First-principles data

Q: What does PBEsol ΔSCF on HSE06 geometries give for the mean line of the regular Si atoms inside the amorphous SiO2 on the channel's lower face in a stack of Al2O3/SiO2 on Si(001) (remark: one small model of the interface; the frozen core made Si's shifts 12% too large in test molecules; includes this model's interface dipole)?
A: The ΔBE(Si 2p) vs. the mean in the Si interior is 3.39 eV.

Q: What does HSE06 ΔSCF give for a Si atom (bonded to 1 O at 1.68 Å and 2 Si at 2.40 Å; 2.5 Å from the defect's centre; 1.3 Å into the Si from the interface) at a regular Si-Si bond with added H (charge -1; 1.2 Å into the Si from the interface) in a stack of nitrogen-containing SiO2 on the (001) surface of silicon (remark: atoms' shifts narrowly missed their lab check; one small model of the interface; atoms move off their sites; the frozen core made Si's shifts 12% too large in test molecules)?
A: The ΔEB(Si 2p) relative to the same atom in the defect-free system is -1.14 eV.

Q: What does HSE06 ΔSCF give for a Si atom (bonded to 2 O at 1.65 Å, 1 B at 1.97 Å and 1 Ge at 2.44 Å; bonded to the added B; 0.5 Å into the amorphous SiO2 from the interface) at a Si dangling bond (backed by two Si and one Ge, a centre of the Pb family) with B in place of the Si (charge 0; 1.2 Å into the Si0.5Ge0.5 from the interface) in a stack of Si0.5Ge0.5(001)/SiO2 heterostructure with the Si0.5Ge0.5 epitaxially strained to Si (remark: atoms' shifts narrowly missed their lab check; one small model of the interface; the alloy is an ordered stand-in; the frozen core made Si's shifts 12% too large in test molecules; includes this model's interface dipole)?
A: The Si 2p core-level shift (CLS) from the mean binding energy inside the Si0.5Ge0.5 in the absence of the defect is 1.73 eV.

Task: estimate the HSE06 ΔSCF on r2SCAN geometries result for a Si–O defect pair (Si_Hf–O_i) in baddeleyite-type hafnium dioxide (charge -2, on the O site with 3 Hf at 2.04 to 2.14 Å, atom: Si with 4 O at 1.63 to 1.69 Å, part of the defect) (remark: such values missed their lab check; the frozen core may make Si's shifts 10 to 20% too large).
Answer: Si 2p core-level binding energy shift relative to substitutional Si on the Hf site in charge state 0 -0.51 eV

Q: What does r2SCAN ΔSCF give for a B interstitial defect in zincblende SiGe (an ordered alloy, charge -1, atom: Si with 1 B at 2.01 Å and 3 Ge at 2.40 to 2.45 Å, 2.0 Å from the defect) (remark: such values missed their lab check; one k-point can split like atoms by about 0.3 eV; the frozen core may make Si's shifts 10 to 20% too large)?
A: The ΔEB(Si 2p) relative to the perfect crystal is -0.30 eV, the initial-state Si 2p binding-energy shift with respect to the pristine crystal is -0.34 eV and the ΔEB(Si 2p) due to final-state effects (vs. the pristine host) is 0.04 eV.

Q: What does HSE06 ΔSCF give for a Si atom (bonded to 4 O at 1.58 to 1.74 Å; 2.3 Å from the defect's centre; 2.4 Å into the amorphous SiO2 from the interface) at interstitial H (charge +1; 1.3 Å into the amorphous SiO2 from the interface) in a stack of Si0.75Ge0.25(110)/SiO2 heterostructure with the Si0.75Ge0.25 epitaxially strained to Si (remark: atoms' shifts narrowly missed their lab check; one small model of the interface; the frozen core made Si's shifts 12% too large in test molecules)?
A: The ΔEB(Si 2p) relative to the same atom in the defect-free system is 1.30 eV.

Q: What does PBEsol ΔSCF on r2SCAN geometries give for a Si atom (bonded to 1 H at 1.58 Å, 4 O at 1.71 to 1.89 Å and 1 N at 1.94 Å; bonded to the added H; 2.1 Å into the amorphous SiO2 from the electrode's outer plane) at interstitial H (2.0 Å into the amorphous SiO2 from the electrode's outer plane) in a stack of amorphous SiO2 capacitor with TiN(001) electrodes and 1.7 excess O atoms per nm² (remark: atoms' shifts narrowly missed their lab check; one small model of the interface; the shift's zero is unsure by a few tenths of an eV; the frozen core made Si's shifts 12% too large in test molecules)?
A: The ΔBE(Si 2p) vs. the defect-free a-SiO2 average at 3–5.5 Å from the metal is -0.76 eV, the frozen-orbital (initial-state) contribution to the Si 2p BE shift relative to the mean line of defect-free amorphous SiO2 at 3–5.5 Å from the metal is 0.19 eV and the final-state term of ΔEB(Si 2p) relative to the mean EB at 3–5.5 Å from the metal in defect-free amorphous SiO2 is -0.95 eV.

Task: estimate the r2SCAN ΔSCF on HSE06 geometries result for a Si atom (bonded to 3 O at 1.61 to 1.65 Å and 1 Si at 2.53 Å; 1.4 Å from the defect's centre; 4.7 Å into the amorphous SiO2 from the interface at the Si face (0001) of 4H-SiC) at an O vacancy (charge 0; 5.4 Å into the amorphous SiO2 from the interface at the Si face (0001) of 4H-SiC) in a stack of nitrided SiO2 on the polar faces of 4H-SiC (remark: atoms' shifts narrowly missed their lab check; one small model of the interface; the frozen core made Si's shifts 12% too large in test molecules; includes this model's interface dipole).
Answer: Si 2p core-level shift relative to the mean binding energy inside defect-free 4H-SiC 2.05 eV